{"compound": "B1 lead selenide", "method": "GGA-PBE", "ΔHf [eV per atom]": -0.58, "expt.": "formation enthalpy -102.9 kJ/mol (298 K)"}
{"compound": "rocksalt lithium bromide", "method": "SCAN", "ΔHf [eV per atom]": -1.84, "expt.": "formation enthalpy -83.7 kcal/mol (single crystal, 298 K)"}
{"compound": "AsClLuTl", "space_group": "R3m", "system": "2D sheet, 1 monolayer", "method": "PBE+D3(BJ)", "ΔHf [eV per atom]": -1.11}
{"compound": "S2Se2SnTi", "space_group": "Cm", "system": "2D sheet, 1 monolayer", "method": "DFT-LDA", "remark": "doubtful: it includes the strain energy of another functional's geometry", "ΔHf [eV per atom]": -0.75}